Computed values

Task: estimate the transition-state theory on optB88-vdW//r2SCAN+rVV10 result for the reaction O-H* + CoCp(CO)2 → O-Co(CO)2* + CpH (CoCp(CO)2 = dicarbonyl(cyclopentadienyl)cobalt) on methylated amorphous SiO2 with 2.8 Si-CH3/nm² and 1.4 OH/nm² (model of SiOCH) (supercell area 1.45 nm², p_gas = 10 Pa) (remark: not checked against measurements; a structure isn't fully relaxed; one patch of a glass that a learned potential made; the slab may have a lower form).
Answer: k_B T² d ln k_des/dT for the gaseous product at 250 °C 0.71 eV and log10 of the first-order rate constant for desorption of the gaseous product in s⁻¹ at 250 °C 10.4